DFT results

We ran r2SCAN+D3(BJ) on Pt2Se10SnV2 [Cm] and found that its mean spacing of the layers is 5.650 Å.

We ran r2SCAN on Cs2SnCl6 [P-3m1] and found that its energy of formation is -1.78 eV/atom.

When I6Mg2Mn [P-31m] is calculated with r2SCAN+rVV10, the shear modulus (Hill average) is 10.70 GPa, the Young's modulus (Hill average) is 26.94 GPa, the elastic constant C11 is 51.24 GPa, the elastic constant C12 is 15.32 GPa, the elastic constant C13 is 6.80 GPa and the elastic constant C33 is 22.81 GPa.

We ran PET-OMat-S (machine-learned potential) on Ge2NiPtSi2Zr4 [Cm] and found that its shear modulus (Hill average) is 72.24 GPa, its Young's modulus (Hill average) is 186.6 GPa, its highest zone-centre vibration of the computed cell is 397.5 cm⁻¹, its energy of mixing from Zr2NiGeSi and Zr2PtGeSi in the C2/m structure is 6.185 meV/atom, its Poisson's ratio (Hill average) is 0.291 and its longitudinal speed of sound in a polycrystal is 5.554 km/s.

We ran PBEsol on an As substitutional on In (As_In) in rocksalt indium monotelluride (As doping level: 6.25%) and found that its lattice constant a is 6.141 Å, its mean distance from the doped site to its 6 nearest neighbours is 2.998 Å and its change in volume per atom is -0.799 %.

We ran r2SCAN on a neutral Fe vacancy (V_Fe) (site 1 of 5) in M-type hexaferrite SrFe12O19 (cell size N_atoms = 64) and found that its mean outward shift of the defect site's first shell of neighbours is 0.098 Å and its largest shift of a host atom is 0.213 Å.

We ran PBEsol on BaCuCrAs2 [I-4m2] and found that its density of states within about 0.4 eV of the Fermi level is 0.483 states/eV per atom, its spin polarisation near the Fermi level is 73.37 % and its largest spin moment on one atom is 2.763 μB.

We ran GAM on a (10-10)-oriented surface of Ag5Au [P-62m] (d_slab = 17.1 Å) and found that its work function is 4.02 eV.

When a Cd substitutional on Mg (Cd_Mg) in MgPdY [P-62m] (1-in-9 replacement) is calculated with mTASK, the density of states within about 0.4 eV of the Fermi level is 0.644 states/eV per atom.

When the (110) surface of Ta5Mo3 [P4/mmm] (4.5 Å film) is calculated with PBEsol, the surface energy is 2.90 J/m2.

We ran PBEsol on a neutral F vacancy (Vac_F) in F6MnRb2V [Fm-3m] (cell size N_atoms = 30) and found that its net spin moment of the cell is 5 μB and its largest spin moment on one atom is 4.060 μB.

We ran r2SCAN on the (110) surface of WRu2Al [P4/mmm] (4.2 Å film) and found that its density of states within about 0.2 eV of the Fermi level is 0.676 states/eV per atom.

When BiInSe3 [Pnma] is calculated with PBEsol, the transverse speed of sound in a polycrystal is 1.360 km/s and the elastic Debye temperature is 151.5 K.

When a Sn substitutional on In (Sn_In) in In2RuY6 [P31m] (1-in-6 replacement) is calculated with PBEsol, the density of states within about 0.4 eV of the Fermi level is 1.090 states/eV per atom.

When a (1 0 0)-oriented surface of Al5Co2Ni [I4mm] (d_slab = 5.9 Å) is calculated with r2SCAN+rVV10, the work function is 4.66 eV.

We ran HSE06 on a Si substitutional on Al (Si_Al) (site 1 of 2) in Al3In2N7Sc2 [R-3m] (Si doping level: 11.1%) and found that its computed widest gap near the Fermi level is 2.227 eV and its computed gap between filled and empty levels is 0.000 eV.

We ran PBEsol on Al4CdMnO8 [F-43m] and found that its mean electron mass is 0.32 m_e.

When AuNiPd2 [R-3m] is calculated with HSE12s, the computed band gap is 0.00 eV.

We ran r2SCAN on the (110) surface of Cr5Al [P4/mmm] (4.1 Å film) (remark: doubtful) and found that its work function is 4.60 eV.

When a (10-10)-oriented surface of 2H delafossite silver aluminate (d_slab = 12.5 Å) is calculated with HSE06, the computed band gap is 2.48 eV. As measured, bulk AgAlO2 (orthorhombic β, Pna21) has a band gap of 2.95 eV.

When Al2IrRu3Ta2 [P4mm] is calculated with PBEsol, the volume is 14.4 Å³/atom.

When the (100) surface of Co2NiCu [I-4m2] (5.3 Å film) is calculated with PBEsol (remark: doubtful), the spin polarisation near the Fermi level is -70.96 %.

When AlGaLi2SeTe3 [P1] is calculated with PBEsol, the energy of formation is -0.70 eV/atom.

We ran PBEsol on a Mn substitutional on Co (Mn_Co) in AlCoCuTa [F-43m] (1-in-8 replacement) (remark: doubtful) and found that its substitution energy is 0.77 eV.

When Ag substituting for In in In2Si2O7 [C2/m] (1 in 6) is calculated with LDA+U, the net spin moment of the cell is 2 μB and the largest spin moment on one atom is 0.731 μB.

We ran AM05 on Ba2SeSr2Te3 [Cmmm] and found that its energy of formation is -1.92 eV/atom.

When a neutral O vacancy in SrPtPoO6 [P312] (27-atom cell, from the pure elements) is calculated with BEEF-vdW, the defect formation energy is 1.98 eV.

We ran HSE06 on a (0 0 1)-oriented surface of NbSi [P213] (d_slab = 5.0 Å) and found that its density of states within about 0.2 eV of the Fermi level is 0.472 states/eV per atom.

We ran LDA on a neutral Te vacancy (V_Te) (site 4 of 5) in Cd3SeTe5Zn3 [P3m1] (36-atom supercell, referenced to the pure elements) (remark: doubtful: it includes the strain energy of another functional's geometry) and found that its defect formation energy is 3.06 eV.

When a (11-20)-oriented surface of Al2AsIn2Sb3 [P3m1] (d_slab = 11.0 Å) is calculated with HSE06, the ionization energy is 5.18 eV.

When a neutral Y vacancy (V_Y) (site 1 of 2) in Ag2Si4Y3 [C2/m] (cell size N_atoms = 27) is calculated with r2SCAN, the mean outward shift of the defect site's first shell of neighbours is -0.049 Å and the largest shift of a host atom is 0.197 Å.

When a (1 0 0)-oriented surface of Al5Pd2Zr [I4/mmm] (d_slab = 8.2 Å) is calculated with optB88-vdW (remark: doubtful: it includes the strain energy of another functional's geometry), the surface energy is 1.70 J/m2.